According to DFT-HSE06, monoclinic Rb₆Ge₂O₇ in P2₁/c, monoclinic has a calculated band gap E_g of 4.60 eV. According to DFT-r2SCAN, hexagonal ordered Sc₁.₅In₀.₅N in P6₃/mmc, hexagonal has a reflectance at a wavelength of 450 nm of 31 %, a reflectance at a wavelength of 550 nm of 48 %, a reflectance at a wavelength of 633 nm of 52 % and a reflectance at a wavelength of 650 nm of 52 %. At the DFT-r2SCAN level, trigonal AlPdNiLa in P-3m1, trigonal shows a minimum Ni–Al interatomic distance of 2.51 angstrom, a minimum Pd–Al interatomic distance of 2.57 angstrom and a minimum La–Ni interatomic distance of 2.74 angstrom. At the r²SCAN+rVV10 level, monoclinic La₆AsTe₃S₂ in C2/m, monoclinic shows a wavelength at the reflectance minimum of 610 nm and a reflectance at the dip of 12 %. At the DFT-r2SCAN level, tetragonal HfZnCu₂S₄ in I-42m, tetragonal shows a band-gap shift per unit pressure of 17.0 meV/GPa, a calculated volume deformation potential of the band gap a_V of -1.37 eV, a calculated derivative of the smallest direct gap with respect to ln V of -1.37 eV and a bulk modulus B of 80.5 GPa. At the r²SCAN+U level, monoclinic FeAg₂TeO₆ in P2₁/c, monoclinic shows a minimum Te–O interatomic distance of 1.91 angstrom, a minimum Fe–O interatomic distance of 1.95 angstrom and a minimum Ag–O interatomic distance of 2.27 angstrom. At the DFT-r2SCAN level, tetragonal PtCoTi₂ in P4/mmm, tetragonal shows an unscreened intraband plasma energy of 3.74 eV, a minimum Drude plasma frequency over polarization directions of 2.32 eV, a lowest plasmon frequency of 13.61 eV, a plasmonic quality factor −ε_1/ε_2 at 633 nm of 0.00, an opaque-surface solar absorptance α_sol of 41 % and a T_vis of a 10 nm film of 25 %. At the DFT-HSE06 level, YI2Cl in C2/m shows a calculated band gap E_g of 3.76 eV.